Simulation summary

The reaction Si3H8(g) → Si2H5* + SiH3* (dissociative adsorption; the two halves go to facing atoms of two dimer rows) at whichever two nearby dimer atoms give the lowest path (bare Si and bare Si) on clean Si(001)-(2×1) surface (cell cross-section 2.36 nm² parallel to the surface) was studied in rev-vdW-DF2//r2SCAN+rVV10 (remark: not checked against measurements), where its adsorption energy prior to reaction, negative for binding equals -0.78 eV and its product energy referenced to the separated reactants, at the energetically preferred site found equals -2.60 eV.